First-principles data

[GGA-PBEsol] corundum (Al2O3), interstitial vanadium diffusion, path: the lowest for long-range travel along one line, charge +2 (remark: the supercell may bias an open shell's anisotropy; not checked against measurements): lowest principal value of the saddle's elastic dipole less the ground state's orientation average (positive if it expands the crystal) = 1.4 eV, middle principal value of the saddle's elastic dipole less the ground state's orientation average (positive if it expands the crystal) = 8.7 eV, highest principal value of the saddle's elastic dipole less the ground state's orientation average (positive if it expands the crystal) = 20.6 eV
[r²SCAN] WC-type TaN, V_N-mediated C_N diffusion, path: the lowest for long-range travel within one plane (remark: a rival form or path lies close; not checked against measurements): lowest principal value of the saddle's elastic dipole less the ground state's orientation average (positive if it expands the crystal) = -6.4 eV, middle principal value of the saddle's elastic dipole less the ground state's orientation average (positive if it expands the crystal) = 4.2 eV, highest principal value of the saddle's elastic dipole less the ground state's orientation average (positive if it expands the crystal) = 16.1 eV